When WVLa2N4 [P4/mmm, #123] (1 + 1 superlattice) is calculated with hybrid DFT (HSE06), the calculated band gap is 0.00 eV.
We ran DFT-PBEsol on AgCuPd4Fe2 [P4/mmm, #123] (1 + 1 superlattice) and found that its net magnetic moment is 0.87 μB per atom.
We ran PET-OMat-S (machine-learned potential) on PtNiNb2 [Pmm2, #25] (1 + 1 superlattice) and found that its formation energy is -0.37 eV per atom.
When TiMoMgC [P63mc] is calculated with DFT (r2SCAN), the density of states within about 0.4 eV of the Fermi level is 0.606 states/eV per atom.
We ran DFT (r2SCAN) on Zr2Ti2Mn3Rh [P4/mmm] (4 + 4 superlattice) (remark: doubtful) and found that its density of states within about 0.4 eV of the Fermi level is 0.849 states/eV per atom, its spin polarisation near the Fermi level is -31.79 % and its largest spin moment on one atom is 3.541 μB.
We ran WC on ZnRu2Y3 [P4/mmm, #123] (remark: doubtful: the average over energy may be far from the value at the Fermi level itself, and can even change the other way) and found that its density of states within about 0.4 eV of the Fermi level is 0.656 states/eV per atom.
When Co2Ru3Os3Sc4 [R-3m, #166] (1 + 1 superlattice) is calculated with DFT (r2SCAN), the volume is 15.7 Å³ per atom.
When ordered Al0.5Ga0.5 [Amm2, #38] (3 + 3 superlattice) is calculated with SOGGA (remark: doubtful: it relaxed to a cell whose proportions differ from the given one's by over 8%), the volume is 17.2 Å³ per atom.
When NbHfS2Te2 [P3m1, #156] is calculated with rVV10, the volume is 25.2 Å³ per atom.
We ran DFT (r2SCAN) on Cu2C2N2SeS [Pm, #6] (1 + 1 superlattice) and found that its volume is 18.2 Å³ per atom.
We ran DFT-PBEsol on Ni2Co2Nb3Ta [I4mm, #107] (1 + 1 superlattice) and found that its formation energy is -0.12 eV per atom.
We ran DFT (r2SCAN) on Ga2AlIr2YLa [Cm, #8] (1 + 1 superlattice) and found that its density of states within about 0.4 eV of the Fermi level is 0.487 states/eV per atom.